- α-ZrNBr: r²SCAN+rVV10 elastic constant (C11) 173 GPa, elastic constant (C12) 52.3 GPa, elastic constant (C13) 12.8 GPa, elastic constant (C22) 154 GPa, elastic constant (C23) 14.6 GPa, elastic constant (C33) 31.3 GPa
- Ca5PdPt2 [I4/mcm]: r²SCAN elastic constant (C11) 76.7 GPa, elastic constant (C12) 33.7 GPa, elastic constant (C13) 35.2 GPa, elastic constant (C33) 58.5 GPa, elastic constant (C44) 17.7 GPa, elastic constant (C66) 26.8 GPa
- ZrCu₂Te₂S [C2/m, No. 12]: r²SCAN elastic constant (C44) 17.8 GPa, elastic constant (C55) 28.4 GPa, elastic constant (C66) 17.7 GPa, elastic constant (C15) 10.2 GPa, elastic constant (C25) 7.4 GPa, elastic constant (C35) 9.1 GPa
- Cu3NbTe3Se [R3m]: r²SCAN+rVV10 elastic constant (C11) 78.5 GPa, elastic constant (C12) 24.8 GPa, elastic constant (C13) 20.7 GPa, elastic constant (C33) 65.3 GPa, elastic constant (C44) 24.8 GPa, elastic constant (C14) 1.6 GPa
- MoTe₄Br [P1̄, No. 2]: r²SCAN+rVV10 elastic constant (C24) 1.7 GPa, elastic constant (C25) -0.5 GPa, elastic constant (C26) 0.8 GPa, elastic constant (C34) 5.7 GPa, elastic constant (C35) 2.9 GPa, elastic constant (C36) -0.6 GPa
- ZrY₃P₄ [Cmmm, No. 65]: r²SCAN elastic constant (C11) 193 GPa, elastic constant (C12) 33.2 GPa, elastic constant (C13) 81.2 GPa, elastic constant (C22) 245 GPa, elastic constant (C23) 32.2 GPa, elastic constant (C33) 192 GPa
- Nb5Ga [Cmmm]: r²SCAN elastic constant (C11) 226 GPa, elastic constant (C12) 143 GPa, elastic constant (C13) 139 GPa, elastic constant (C22) 237 GPa, elastic constant (C23) 138 GPa, elastic constant (C33) 237 GPa
- HgOHF [P2₁2₁2₁, No. 19]: r²SCAN elastic constant (C44) 6.2 GPa, elastic constant (C55) 13.3 GPa, elastic constant (C66) 15.2 GPa
- AlGa₂Y₂ [C2/m, No. 12]: r²SCAN elastic constant (C46) -1.2 GPa
- InAu₅Cu₆ [Cmmm, No. 65]: r²SCAN elastic constant (C11) 192 GPa, elastic constant (C12) 115 GPa, elastic constant (C13) 140 GPa, elastic constant (C22) 190 GPa, elastic constant (C23) 139 GPa, elastic constant (C33) 150 GPa
- Li₄O₁₈ [P2₁/c, No. 14]: r²SCAN elastic constant (C11) 43.5 GPa, elastic constant (C12) 6.5 GPa, elastic constant (C13) 11.6 GPa, elastic constant (C22) 10.4 GPa, elastic constant (C23) 8.9 GPa, elastic constant (C33) 16.4 GPa
- Ba2YTaO6 [Fm-3m]: r²SCAN elastic constant (C11) 302 GPa, elastic constant (C12) 75.3 GPa, elastic constant (C44) 73.6 GPa
- V₂O₅ [C2/m, No. 12]: r²SCAN+rVV10 elastic constant (C11) 221 GPa, elastic constant (C12) 124 GPa, elastic constant (C13) 57.8 GPa, elastic constant (C22) 266 GPa, elastic constant (C23) 42.3 GPa, elastic constant (C33) 48.6 GPa
- Pd₂NiY₈ [C2/m, No. 12]: r²SCAN elastic constant (C44) 27.5 GPa, elastic constant (C55) 15.4 GPa, elastic constant (C66) 27.1 GPa, elastic constant (C15) -2.4 GPa, elastic constant (C25) 0.7 GPa, elastic constant (C35) -9.8 GPa
- SrSnGeO5 [C2/c]: r²SCAN (remark: elastically unstable) elastic constant (C46) 28.8 GPa
- Y6GeS5 [C2/m]: r²SCAN elastic constant (C11) 163 GPa, elastic constant (C12) 46.9 GPa, elastic constant (C13) 64.8 GPa, elastic constant (C22) 161 GPa, elastic constant (C23) 65.3 GPa, elastic constant (C33) 143 GPa
- RhSi2 [Cmce]: r²SCAN elastic constant (C11) 291 GPa, elastic constant (C12) 139 GPa, elastic constant (C13) 139 GPa, elastic constant (C22) 280 GPa, elastic constant (C23) 145 GPa, elastic constant (C33) 278 GPa
- Pd₃Sc₂ [Cmcm, No. 63]: r²SCAN elastic constant (C11) 178 GPa, elastic constant (C12) 117 GPa, elastic constant (C13) 82.4 GPa, elastic constant (C22) 181 GPa, elastic constant (C23) 95.4 GPa, elastic constant (C33) 187 GPa
- NiCoP₂O₈ [P2₁/m, No. 11]: r²SCAN+U elastic constant (C44) 54.0 GPa, elastic constant (C55) 56.4 GPa, elastic constant (C66) 37.9 GPa, elastic constant (C15) 2.2 GPa, elastic constant (C25) -4.3 GPa, elastic constant (C35) -3.7 GPa
- IrFe [Cm, No. 8]: r²SCAN elastic constant (C44) 112 GPa, elastic constant (C55) 119 GPa, elastic constant (C66) 89.5 GPa, elastic constant (C15) -26.7 GPa, elastic constant (C25) 32.4 GPa, elastic constant (C35) 17.0 GPa
- Mo₂VNb [P4/mmm, No. 123]: r²SCAN elastic constant (C11) 390 GPa, elastic constant (C12) 149 GPa, elastic constant (C13) 149 GPa, elastic constant (C33) 395 GPa, elastic constant (C44) 43.9 GPa, elastic constant (C66) 47.6 GPa
- Al₃AgMn₂ [P4/mmm, No. 123]: r²SCAN elastic constant (C11) 205 GPa, elastic constant (C12) 37.2 GPa, elastic constant (C13) 79.8 GPa, elastic constant (C33) 128 GPa, elastic constant (C44) 78.2 GPa, elastic constant (C66) 72.5 GPa
- Sn₂MgSc [P4/mmm, No. 123]: r²SCAN elastic constant (C11) 75.0 GPa, elastic constant (C12) 66.9 GPa, elastic constant (C13) 45.9 GPa, elastic constant (C33) 114 GPa, elastic constant (C44) 14.2 GPa, elastic constant (C66) 33.4 GPa
- Ag₂BaGeTe₄ [I222, No. 23]: r²SCAN+rVV10 elastic constant (C44) 10.1 GPa, elastic constant (C55) 14.0 GPa, elastic constant (C66) 17.8 GPa
- Cu₂Na₂TeO₆ [C2/m, No. 12]: r²SCAN elastic constant (C46) 3.3 GPa
- Sn₅Te₆ [C2/m, No. 12]: r²SCAN+rVV10 elastic constant (C46) 9.7 GPa
- HgCuAgGeSe₄ [I4̄, No. 82]: r²SCAN+rVV10 elastic constant (C11) 78.3 GPa, elastic constant (C12) 55.6 GPa, elastic constant (C13) 53.2 GPa, elastic constant (C33) 68.2 GPa, elastic constant (C44) 23.7 GPa, elastic constant (C66) 25.7 GPa
- FeTlS₂ [C2/m, No. 12]: r²SCAN elastic constant (C46) 5.9 GPa
- SnGa₄O₈ [C2/m, No. 12]: r²SCAN elastic constant (C46) -14.4 GPa
- NdSBr [P2₁/c, No. 14]: r²SCAN+rVV10 elastic constant (C11) 60.0 GPa, elastic constant (C12) 38.0 GPa, elastic constant (C13) 27.0 GPa, elastic constant (C22) 107 GPa, elastic constant (C23) 26.4 GPa, elastic constant (C33) 73.9 GPa
- Ga₂Pd₅Ba [Immm, No. 71]: r²SCAN elastic constant (C44) 29.8 GPa, elastic constant (C55) 57.5 GPa, elastic constant (C66) 36.0 GPa
- MnMgGe₂O₆ [C2/c, No. 15]: r²SCAN+U elastic constant (C44) 75.0 GPa, elastic constant (C55) 56.8 GPa, elastic constant (C66) 61.2 GPa, elastic constant (C15) 22.2 GPa, elastic constant (C25) 16.9 GPa, elastic constant (C35) 10.1 GPa